compound & symmetry & case & functional & remark & highest stable charge state [e] & lowest stable net charge [e] \\
\hline
GaN & - & nearest-neighbor Si$_{Ga}$–Ca$_{Ga}$ pair & HSE06 hybrid DFT & shallow levels aren't counted & 1 & 0 \\
3C-SiC & F-43m & Al on Si's site next to B on C's site & HSE06 hybrid DFT & shallow levels aren't counted & 0 & -2 \\